Compound & System & Functional & Remark & Result \\
\hline
Cu substituting for Ru at the Σ5 (310)[001] symmetric tilt grain boundary in CsCl-type RuAl & substituting on the most compressed Ru site, one solute atom per 0.84 nm² & r²SCAN & not checked against measurements & segregation energy relative to a substitutional site in bulk RuAl (negative = favorable segregation) 0.63 eV \\
Cl substituting for Ru at the coincidence interface of RuAl(110) with Ti-terminated TiN(111) & substituting on the most open Ru site, one solute atom per 1.64 nm², matched at 13:21 surface cells, rotated by 11.3°, TiN strained by 1.7% and -1.2% & r²SCAN & not checked against measurements; an idealized interface, with no sites tried inside the TiN & segregation energy relative to a substitutional site in bulk RuAl (negative = favorable segregation) -1.30 eV \\
Si substituting for Al at the coincidence interface of RuAl(110) with Ta-terminated WC-type TaN(0001) & one solute atom per 1.51 nm², matched at 6:10 surface cells, rotated by 24.7°, TaN strained by 1.6% and -0.5% & GGA-PBEsol & not checked against measurements; an idealized interface, with no sites tried inside the TaN & minimum segregation energy over all sites, relative to a substitutional site in bulk RuAl (negative if bound) -0.19 eV \\
Al substituting for Ru at the coincidence interface of RuAl(110) with Si-terminated 3C-SiC(111) & one antisite atom per 1.64 nm², 13:20 coincidence of surface cells, 16.1° rotation, SiC strained by 0.8% and -1.3% & RPBE & not checked against measurements; an idealized interface, with no sites tried inside the SiC & minimum segregation energy over all sites, relative to a substitutional site in bulk RuAl (negative if bound) -0.50 eV \\
atom of aluminum replacing ruthenium at the coincidence interface joining the (110) face of RuAl to the (0001) face of titanium & substituting on the most open Ru site, one antisite atom per 1.26 nm², matched at 10:18 surface cells, rotated by 5.3°, Ti strained by -2.2% and -4.2% & r²SCAN & not checked against measurements; an idealized interface, with no sites tried inside the Ti; a lower structure may exist; a lower, rearranged form isn't counted & segregation energy relative to a substitutional site in bulk RuAl (negative = favorable segregation) 0.46 eV \\
Al substituting for Ru at the metastable form of the coincidence interface of RuAl(110) with O-terminated α-quartz SiO2(0001) & substituting on the most compressed Ru site, one antisite atom per 1.26 nm², matched at 10:6 surface cells, rotated by 0°, SiO2 strained by 1.1% and -1% & r²SCAN & not checked against measurements; an idealized interface, with no sites tried inside the SiO2; the partner has distorted; the clean interface may be only metastable; may not be fully relaxed; the host has moments that may be an artifact; the interface was relaxed in a higher electronic state & segregation energy relative to a substitutional site in bulk RuAl (negative = favorable segregation) 0.16 eV \\